At the PBE level, the (10-10) surface of cobalt digermanide (space group P-3m1) (5.3 Å film) shows a work function φ of 4.55 eV.
At the HSE06@PBE level, a neutral oxygen interstitial defect (O_i) in Ca3PbF8 (space group Pm-3m) (24-atom cell) (remark: doubtful) shows a theoretical largest gap near EF of 4.242 eV.
At the PBE level, Co3Ge2 (space group P-6m2) shows a lattice parameter along the a axis of 3.930 Å and a lattice constant c of 4.868 Å.
At the PBE level, the (10-10) surface of LaPtIn (space group P-62m) (6.7 Å film) shows a mean nearest-neighbour (NN) spacing of 2.892 Å, a slab thickness between the outermost nuclei of 5.162 Å and a shortest nearest-neighbor distance of 2.765 Å.
At the PW91 level, a neutral hydrogen interstitial defect (H_i) in diamond cubic elemental silicon (32-atom cell, from the pure elements) (remark: doubtful: it includes the strain energy of another functional's geometry) shows a formation energy of 1.62 eV.
At the PBE+D3 level, the (111) surface of copper (space group Fm-3m) (8.4 Å film) shows a work function φ of 4.77 eV. As measured, it has a work function of 4.76 eV ((111) face, photoelectric).
According to B3LYP, Li2H2SO5 (space group P21) has a theoretical energy band gap of 8.02 eV.
At the PBE level, Si2GeC (space group P63mc) shows a lattice parameter along the a axis of 3.471 Å and a lattice constant c of 11.87 Å.
According to PBE+D3(BJ), an isolated sheet of indium(II) sulfide (space group R3m) (1 layer) has a cleaving energy of 0.30 J/m^2.
According to PBEsol, the (110) surface of TiVSi4 (space group F222) (8.1 Å film) (remark: doubtful: it includes the strain energy of another functional's geometry) has a surface energy of 2.59 J/m^2.
At the WC level, Li4MnFe3As4O16 (space group Pm) (remark: not the ground state; doubtful: it includes the strain energy of another functional's geometry) shows a formation energy from the elements of -1.40 eV atom⁻¹.
According to PBEsol, HfGe5N4O6 (space group Cm) has a largest normal-mode wavenumber at the simulation cell's Brillouin-zone center of 819.6 cm⁻¹.
According to LDA, a sheet of α-SnS (space group Pnma) (5 layers) has an ionisation energy of 4.67 eV. Measurements on SnS (Pnma) find an ionisation energy of 4.71 eV (single crystal, 300 K, XPS).
At the PBEsol level, Ba2CaNBi (space group P4/mmm) (remark: doubtful: the cell and its end members may not have kept one structure) shows a mixing energy relative to Ba3NBi and Ca3NBi in the Pm-3m structure of 53.16 meV per atom.
According to HSE06@PBE, a sheet of Hf3ZrS8 (space group P2/m) (2 layers) has an electron affinity (EA) of 4.84 eV.
At the LDA level, a neutral vacant tungsten site (VW) (site 1 of 3) in W3MoSe8 (space group Pmm2) (24-atom cell) (remark: doubtful) shows a total magnetic moment per cell of 0.445 Bohr magnetons and a largest single-site spin moment (m_max) of 0.049 Bohr magnetons.